Be2MnO3 (Pna21, No. 33) was studied in r²SCAN+U, where its mean atomic volume equals 8.6 Å³ per atom.
Within DFT (r2SCAN), MnGaPo2 (P-3m1, No. 164) is found to have a mean atomic volume of 33.7 Å³ per atom.
Mg3Ru2In5 (Cm, No. 8) was studied in DFT (r2SCAN), where its mean atomic volume equals 23.6 Å³ per atom.
Within DFT (r2SCAN), Sr2LaO3 (I4/mmm, No. 139) is found to have a mean atomic volume of 17.1 Å³ per atom.
Within DFT (r2SCAN), GaAl4N5 (I-4, No. 82) is found to have a mean atomic volume of 10.6 Å³ per atom.
Mn2CoGe2 (P-6m2, No. 187) was studied in DFT (r2SCAN), where its mean atomic volume equals 14.6 Å³ per atom.
Within r²SCAN+rVV10, CsTl2Fe3O6 (P321, No. 150) is found to have a mean atomic volume of 16.6 Å³ per atom.
BiPtTiO6 (P312, No. 149) was studied in r²SCAN+rVV10, where its mean atomic volume equals 12.2 Å³ per atom.
Within DFT (r2SCAN), Cu2HfO3 (C2, No. 5) is found to have a mean atomic volume of 12.0 Å³ per atom.
Within r²SCAN+rVV10, Mn3As2 (Ibam, No. 72) is found to have a mean atomic volume of 20.4 Å³ per atom.
MnTiTe2 (P21/c, No. 14) was studied in r²SCAN+rVV10, where its mean atomic volume equals 25.8 Å³ per atom.
ZrNb2O7 (Ima2) was studied in r²SCAN+rVV10, where its mean atomic volume equals 12.3 Å³ per atom.
FeBi (P-1, No. 2) was studied in r²SCAN+rVV10, where its mean atomic volume equals 23.8 Å³ per atom.
Within r²SCAN+U+rVV10, TiSO4 (Fmm2) is found to have a mean atomic volume of 19.2 Å³ per atom.
Within DFT (r2SCAN), BaPd3Si5 (C2/m, No. 12) is found to have a mean atomic volume of 19.3 Å³ per atom.
Ru2P2S (Pnma) was studied in r²SCAN+rVV10, where its mean atomic volume equals 14.5 Å³ per atom.